Computed values

Cu2SrAs2 (space group P4/nmm, tetragonal) by r2SCAN -> enthalpy of formation -0.61 eV per atom
Au2BaGeSe2S2 (space group C2, monoclinic) by r²SCAN+rVV10 shifted to the HSE06 gap -> theoretical optical absorption onset relative to E_g 1.02 eV, direct optical absorption onset E_onset at 10 μm⁻¹ 2.89 eV, direct optical absorption coefficient α at λ = 589 nm 0.46 per μm, η_max of an ideal 0.5 μm thick solar cell (direct transitions only) 13.5 %
BaSrCuSi3 (space group Fmmm) by r2SCAN -> ε_2^inter(3 eV) 13, ε_2^inter(5 eV) 7.5
MoW3 (space group I4/mmm, tetragonal) by r2SCAN -> 11 component of the elastic stiffness tensor in Voigt notation 505 GPa, 12 component of the elastic stiffness tensor in Voigt notation 228 GPa, 13 component of the elastic stiffness tensor in Voigt notation 190 GPa, 33 component of the elastic stiffness tensor in Voigt notation 548 GPa, 44 component of the elastic stiffness tensor in Voigt notation 137 GPa, 66 component of the elastic stiffness tensor in Voigt notation 170 GPa